orthorhombic Mo2IrCo5 (#38) by r2SCAN → longest distance from Mo to its first shell of neighbours 2.670 Å